DFT results

ordered GaAs$_{0.8}$Sb$_{0.2}$ [No. 44] by PET-OMAD-S (machine-learned potential) => bulk modulus B$_0$ 60 GPa
TaRu$_5$Si$_4$ [No. 123] by GAM => bulk modulus B$_0$ 290 GPa
Hf$_2$MoNi [No. 123] by HSE06 => bulk modulus B$_0$ 155 GPa
SrSnF$_6$ [No. 148] by PBEsol => bulk modulus B$_0$ 6 GPa